| compound | symmetry | functional | result |
|---|---|---|---|
| CsCeHg2Br8 | P-1 | r2SCAN+rVV10 | calculated energy gap 0.8 eV |
| BaSc4O6 | Cmcm | r2SCAN | ρλ product along the least favorable axis 43.2 ×10⁻¹⁶ Ω m² |
| Y2RuAl4Ge2 | I4/mmm | r2SCAN | Ge 4s electron count per atom (filled states) 1.3; centre of gravity of the occupied Ge 4s states with respect to the Fermi energy -8.68 eV; Ge 4p electron count per atom (filled states) 3.0; centre of gravity of the occupied Ge 4p states with respect to the Fermi energy -2.77 eV |
| La8Te | P-62m | r2SCAN | ρλ product along the least favorable axis 29.1 ×10⁻¹⁶ Ω m²; transport spin polarization -23 % |